DFT results

* an N dangling bond (backed by two Si and one Ga) near the interface of Si3N4 on the polar faces of Al0.25Ga0.75N, 1.4 Å into the amorphous Si3N4 from interface 1, the metal face, (0001), of Al0.25Ga0.75N against Si3N4, total charge 0, reaction: N-H → bare N + H on a nearby anion: RPBE (remark: one path at one site in one model; not checked against measurements) reaction energy 0.96 eV
* oxygen vacancy near the a-HfO₂/a-SiO₂ interface (model 2), 5.4 Å into the amorphous HfO2 from interface 1, total charge 0, reaction: among the atoms of the O vacancy + H2, a step that breaks Hf-H, Hf-H, Hf-H and Hf-O and forms Hf-H, Hf-H, Hf-O, Hf-H and Hf-O: RPBE (remark: one path at one site in one model; not checked against measurements) reaction energy 0.03 eV
* V_N near the HfO₂/GaN(0001) interface, 1.5 Å into the GaN from interface 1, the Ga face, (0001), of GaN against HfO2, total charge +2, reaction: H in the N vacancy → the vacancy + H on a nearby anion: DFT-r2SCAN (remark: one path at one site in one model; an end point may not be fully relaxed; the reactants have a lower arrangement; the products have a lower arrangement; not checked against measurements) reaction energy 1.16 eV
* O₂Si-back-bonded Si dangling bond near the SiO₂/Si(111) interface, 1.4 Å into the amorphous SiO2 from interface 1, total charge 0, reaction: Si-H → H in one of that atom's back bonds: HISS (remark: one path at one site in one model; the bonds that change differ from those named; the same calculation in HSE06 missed its lab check) reaction energy 2.13 eV
* V_O near the interface of SiO₂ on Si₀.₇₅Ge₀.₂₅(001), Si₀.₇₅Ge₀.₂₅ lattice-matched in plane to Si, 2.0 Å into the amorphous SiO2 from interface 1, total charge 0, reaction: Si-Si + NH3 → Si-NH2 + H-Si: r²SCAN+rVV10 (remark: one path at one site in one model; an end point may not be fully relaxed; may include a change elsewhere in the stack; the path dips below its end; not checked against measurements) reaction energy -0.12 eV
* V_O near the interface of SiO₂ on Si₀.₅Ge₀.₅(001), Si₀.₅Ge₀.₅ lattice-matched in plane to Si, 0.9 Å into the Si0.5Ge0.5 from interface 1, total charge 0, reaction: among the atoms of Si-Si + NH3, a step that breaks N-H and forms Si-H: DFT-r2SCAN (remark: one path at one site in one model; not checked against measurements) reaction energy -0.44 eV
* regular Hf-O bond in the interfacial region of orthorhombic Hf₀.₅Zr₀.₅O₂(100) on amorphous Al₂O₃, 0.0 Å into the amorphous Al2O3 from interface 1, total charge 0, reaction: among the atoms of Hf-O + H2O, a step that breaks Al-O, Al-O, Al-O and O-H and forms Zr-O, Hf-O, Al-O, Al-O, Al-O and O-H: DFT-r2SCAN (remark: one path at one site in one model; not checked against measurements) reaction energy 0.08 eV
* a Ge dangling bond (backed by two Ge and one O) near the interface of HfO2 on Ge(001), 0.4 Å into the Ge from interface 2, the lower (001) face of Ge against HfO2, total charge -1, reaction: Ge-H + H in a bond of the channel → bare Ge + H2: DFT-HSE06 (remark: one path at one site in one model; the bonds that change differ from those named; may include a change elsewhere in the stack; the reactants have a lower arrangement; the products have a lower arrangement; not checked against measurements) reaction energy -0.61 eV